Calculated properties

crystal; space group; functional; result
rhombohedral calcium bismuth oxide CaBiO₃; R3; r²SCAN; "avg. Bader charge (Ca) 1.60 e; avg. Bader charge (Bi) 2.23 e; avg. Bader charge (O) -1.28 e"
monoclinic Na₂B₂Se₇; C2/c; r²SCAN; "avg. Bader charge (Na) 0.88 e; avg. Bader charge (B) 0.87 e; avg. Bader charge (Se) -0.50 e"
TaMoCo4; P-3m1; r²SCAN; "avg. Bader charge (Ta) 0.96 e; avg. Bader charge (Mo) 0.41 e; avg. Bader charge (Co) -0.34 e"
Cs3Cu2MnBr8; P-3m1; r²SCAN+U+rVV10; "avg. Bader charge (Cs) 0.86 e; avg. Bader charge (Cu) 0.68 e; avg. Bader charge (Mn) 1.35 e; avg. Bader charge (Br) -0.66 e"
cubic silver cobalt selenide AgCo₄Se₈; F-43m; r²SCAN; "avg. Bader charge (Ag) 0.31 e; avg. Bader charge (Co) 0.55 e; avg. Bader charge (Se) -0.31 e"
tetragonal titanium nickel germanide TiNi₉Ge₂; P4/mmm; r²SCAN; "avg. Bader charge (Ti) 1.46 e; avg. Bader charge (Ni) -0.21 e; avg. Bader charge (Ge) 0.21 e"
hexagonal iridium platinum zinc germanide IrPtZn₄Ge₂; P-6m2; r²SCAN; "avg. Bader charge (Ir) -1.31 e; avg. Bader charge (Pt) -1.29 e; avg. Bader charge (Zn) 0.49 e; avg. Bader charge (Ge) 0.33 e"
tetragonal Hf₂PtZn intermetallic; P4/mmm; r²SCAN; "avg. Bader charge (Hf) 1.45 e; avg. Bader charge (Pt) -1.94 e; avg. Bader charge (Zn) -0.97 e"
Li4Cr3Sn2V3O16; P1; r²SCAN+U; "avg. Bader charge (Li) 0.89 e; avg. Bader charge (Cr) 1.86 e; avg. Bader charge (Sn) 2.56 e; avg. Bader charge (V) 2.12 e; avg. Bader charge (O) -1.29 e"
monoclinic (ClF₂)(AsF₆) (difluorochloronium hexafluoroarsenate); C2/c; r²SCAN+rVV10; "avg. Bader charge (As) 3.26 e; avg. Bader charge (Cl) 1.49 e; avg. Bader charge (F) -0.59 e"
orthorhombic lanthanum nickel germanide La₂NiGe₃; Fmmm; r²SCAN; "avg. Bader charge (La) 1.51 e; avg. Bader charge (Ni) -0.59 e; avg. Bader charge (Ge) -0.81 e"
monoclinic Zn₆Ga₂Al intermetallic; C2/m; r²SCAN; "avg. Bader charge (Zn) -0.09 e; avg. Bader charge (Ga) -0.21 e; avg. Bader charge (Al) 0.97 e"
tetragonal VCo₄Zn₃ intermetallic; I4/mmm; r²SCAN; "avg. Bader charge (V) 1.02 e; avg. Bader charge (Co) -0.32 e; avg. Bader charge (Zn) 0.08 e"
Pd2Pt6Ga; P42/mnm; r²SCAN; "avg. Bader charge (Pd) 0.05 e; avg. Bader charge (Pt) -0.18 e; avg. Bader charge (Ga) 0.98 e"
hexagonal calcium copper gallium germanide Ca₃CuGa₃Ge₂; P-62m; r²SCAN; "avg. Bader charge (Ca) 1.34 e; avg. Bader charge (Cu) -0.63 e; avg. Bader charge (Ga) -0.24 e; avg. Bader charge (Ge) -1.33 e"
Ca3Au4Al7; C2/m; r²SCAN; "avg. Bader charge (Ca) 1.38 e; avg. Bader charge (Au) -2.83 e; avg. Bader charge (Al) 1.02 e"